Computed values

antifluorite Mg2Sn; r²SCAN; formation energy per atom: -0.26 eV/atom; vs experiment: formation enthalpy = -78.4 kJ/mol